compound; symmetry; system; functional; remark; result
beta-ZnP2; P21/c; In substituting for Zn (site 1 of 2), 1 in 8; DFT-LDA; -; substitution energy 1.17 eV
Ga4Ge4Te3S; Pm; -; PET-OMat-S+D3(BJ) (machine-learned potential); -; bulk modulus 33 GPa
IrPt; I41/amd; (001) surface, 3.9 Å film; DFT (PBEsol); -; work function 5.88 eV
YScMn2CSi2; Cm, no. 8; (010)-oriented surface, t_film = 9.2 Å; r2SCAN meta-GGA; -; surface energy 1.98 J/m2
InSiTe3; -; two-dimensional structure; HISS; -; "theoretical widest gap near the Fermi level 1.705 eV; theoretical gap between filled and empty levels 1.705 eV"
Ra2ScPtO6; Fm-3m, no. 225; sulfur substitutional on oxygen (S_O), 1 out of 24; OFR2; -; density of states within about 0.4 eV of the Fermi level 0.558 states/eV per atom
Ta2NbMo13; P4/mmm, no. 123; -; r2SCAN meta-GGA; doubtful; density of states within about 0.4 eV of the Fermi level 0.443 states/eV per atom
WRh3; P63/mmc, no. 194; strontium substitutional on tungsten (Sr_W), 1 out of 6; r2SCAN meta-GGA; -; "lattice constant a 5.499 Å; lattice constant c 4.414 Å; mean distance from the doped site to its 12 nearest neighbours 2.826 Å; change in volume per atom 2.919 %"
SrCa5Ga4P8; C2; -; TPSSh; -; theoretical band gap 1.59 eV
LaAgO; P4/nmm, no. 129; (100)-oriented surface, t_film = 6.0 Å; MS0; -; electron affinity 2.04 eV
ordered Cd0.2Zn0.8Te; I-4, no. 82; -; PET-OMat-S (machine-learned potential); -; lowest optical phonon at the zone centre (negative if imaginary) 51.21 cm⁻¹
HfZr2TiMo2O12; P1; -; r2SCAN meta-GGA; doubtful: it includes the strain energy of another functional's geometry; energy of mixing from ZrTiMoO6 and HfZrMoO6 in the Cm structure -1.490 meV/atom
RhPt3; I4/mmm; (100) surface, 5.8 Å film; DFT (PBEsol); -; work function 5.64 eV
Co3Pd2Ni5; Cm, no. 8; neutral nickel vacancy defect (Vac_Ni) (next to 4 Co and 8 Ni), 30-atom supercell, referenced to the pure elements; HSE06 hybrid DFT; doubtful: it includes the strain energy of another functional's geometry; defect formation energy 0.59 eV
Nb4AlC2P; P-6m2; (11-20) surface, 7.9 Å film; DFT-LDA; -; density of states within about 0.2 eV of the Fermi level 0.702 states/eV per atom
W3Al8; C2/m, no. 12; -; PET-MAD-S 1.6 (machine-learned potential); -; energy of formation -0.20 eV/atom